First-principles data

formula & space group & functional & magnetic moment per atom [Bohr magnetons per atom] \\
\hline
Nb5 Si3 & I4/mcm & r2SCAN meta-GGA & 0.0 \\